Crystal	Space group	Case	Functional	Theoretical Eg [eV]
Ti3GeC(110) surface	Cmcm, #63	t_film = 6.0 Å	HSE	0.00